DFT (PBEsol) gives B1 barium monoxide (+0.5% biaxial strain in the (001) plane) (remark: doubtful: two programs disagree under PBEsol) a lowest optical phonon at the zone centre (negative if imaginary) of 80.09 cm⁻¹.